Computed values

* SiGe (Ge content 25%)/SiGe (Ge content 75%) heterojunction, pseudomorphic on Si₀.₂₅Ge₀.₇₅(001): HSE06 with spin–orbit coupling conduction band discontinuity ΔEc (positive if higher in Si₀.₂₅Ge₀.₇₅) 0.496 eV, valence band discontinuity ΔEv (positive if higher in Si₀.₇₅Ge₀.₂₅) -0.275 eV, calculated energy gap of Si₀.₇₅Ge₀.₂₅ 0.704 eV, calculated energy gap of Si₀.₂₅Ge₀.₇₅ 0.925 eV
* CaFe2O4-type SrY₂O₄(001)/anti-Ruddlesden–Popper Ca₄Bi₂O(001) stack: r2SCAN+rVV10 W_sep 0.95 J/m2, shortest interfacial contact distance 2.34 Å, interface dipole potential step ΔV -0.83 eV